Task: estimate the PET-OMAD-S (machine-learned potential) result for Cd5S3Te2 (R3m).
Answer: formation energy -0.49 eV per atom

Q: What does PBEsol+SOC give for tetragonal LaAuZn2Ga (I-4m2)?
A: The density of states within about 0.2 eV of the Fermi level is 0.692 states/eV per atom.